{"formula": "grain boundary diffusion of Mg along the Σ5 (310)[001] symmetric tilt grain boundary in fcc Al", "xc": "DFT-r2SCAN", "remark": "this method missed its lab check", "solute segregation energy from the preferred site in bulk aluminum (negative for binding) [eV]": -0.60}